Computed values

Formula	Symmetry	System	Theory	Remark	Energy relative to the unstrained structure [meV atom⁻¹]	Half-trace of the in-plane stress tensor (compression negative) [GPa]
Ba2TiSnO6	Pmm2, No. 25	+0.75% (001) biaxial strain	rigid-ion Morse (force field)	doubtful	1.202	1.888
Ruddlesden-Popper Sr2ZrO4	-	(001)-plane biaxial strain: -4.5%, cell clamped out of plane	GGA-PBEsol	-	70.39	-18.38
cooperite (PtS)	-	(001)-plane biaxial strain: +2%, cell clamped out of plane	SevenNet-0 (machine-learned potential)	-	9.834	3.989
Mg3Zn2O5	C2/m, No. 12	-0.8% (001) biaxial strain	PBE+D4	-	1.196	-2.508